Simulation summary

## SiO2 in Pna21, neutral O vacancy (site 1 of 2), 24-atom cell
PW91 results
calculated max. energy gap near EF: 5.542 eV
calculated energy gap between occupied and unoccupied states: 5.542 eV
measured: undoped SiO2 (hexagonal, P3121): band gap 8.9 eV (direct)

## monoclinic ZnWO4 (zinc tungsten oxide) in P2/c, No. 13, (0 0 1) surface, slab thickness = 12.3 Å
MS2 results
remark: doubtful: it includes the strain energy of another functional's geometry
surface energy σ: 1.14 J m-2